First-principles data

compound & symmetry & functional & result \\
\hline
rhombohedral ordered K$_{0.5}$Na$_{0.5}$InBr$_{3}$ & R3 & r2SCAN+rVV10 shifted to the HSE06 gap & computed optical absorption onset relative to E$_{g}$ 0.26 eV; energy at which direct absorption first reaches 10 per micrometre 2.49 eV; α$_{dir}$(589 nm) 0.00 per μm; theoretical maximum power conversion efficiency of a 0.5 μm thick solar cell from direct absorption 10.6 % \\
tetragonal Ni$_{6}$InSi & P4/mmm & r²SCAN & atomic volume 12 Å³ per atom \\